Computed values

crystal  symmetry  case  method  remark  E_f [eV]
trigonal Ga₃InSe₂Te₂  No. 156  neutral In antisite on the Se site (site 3 of 4), 48-atom cell, from the pure elements  rVV10  -  2.24
triclinic Mo₄SSe₃Te₄  No. 1  neutral Te vacancy (site 4 of 4), 24-atom cell, from the pure elements  SCAN  doubtful: it includes the strain energy of another functional's geometry  2.15
tetragonal As₂CoRuSr  No. 119  neutral Sr vacancy, 25-atom cell, from the pure elements  DFT-HSE06  doubtful: it includes the strain energy of another functional's geometry  2.55
tetragonal GaI₄Na₃  No. 139  neutral Na antisite on the Ga site, 32-atom cell, from the pure elements  LAK  doubtful: it includes the strain energy of another functional's geometry  -2.22
Zn3SSeTe  Imm2  neutral Se vacancy, 30-atom cell, from the pure elements  DFT-r2SCAN  doubtful: it includes the strain energy of another functional's geometry  3.79
tetragonal Hf₃Ir₁₂Sc  No. 123  neutral H at an interstitial site, 32-atom cell, from the pure elements  DFT-r2SCAN  -  -0.08
monoclinic ordered Sn₀.₂Ge₀.₈  No. 8  neutral Ge vacancy (site 3 of 8), 30-atom cell, Ge-rich  DFT (LDA)  doubtful: a label or description may not fit the structure that was computed  1.89
AgCu3In  P-1  neutral Cu vacancy (site 3 of 4), 30-atom cell, from the pure elements  optPBE-vdW  doubtful: it includes the strain energy of another functional's geometry  0.30
triclinic AlBa₂PSi  No. 2  neutral P antisite on the Al site, 30-atom cell, from the pure elements  GAM  doubtful: it includes the strain energy of another functional's geometry  -1.00
angelellite (As₂Fe₄O₁₁)  -  neutral Fe vacancy (site 2 of 2), 34-atom cell, from the pure elements  DFT-r2SCAN  not the ground state  5.80
Ge4SSe3  Pc  neutral Se-on-S antisite, 32-atom cell, from the pure elements  r²SCAN+rVV10  -  0.23
trigonal calcium digermanide  No. 164  neutral Ca vacancy (8-fold site), 36-atom cell, Ge-rich  PET-OMAD-S (machine-learned potential)  -  1.14
Y3IrAl3SnGe  P3  neutral C interstitial, 27-atom cell, from the pure elements  optB86b-vdW  doubtful: it includes the strain energy of another functional's geometry  1.36
InAl7N8  Cm  neutral N interstitial, 32-atom cell, from the pure elements  DFT-r2SCAN  -  4.05
La2Zn2In  P4/mbm  neutral In vacancy, 30-atom cell, from the pure elements  r²SCAN+D3(BJ)+SOC  doubtful: it includes the strain energy of another functional's geometry  2.56
trigonal ordered Si₀.₅Ge₀.₁₂₅Sn₀.₃₇₅  No. 156  neutral Ge antisite on the Si site (site 3 of 4), 32-atom cell, from the pure elements  DFT-r2SCAN  -  -0.12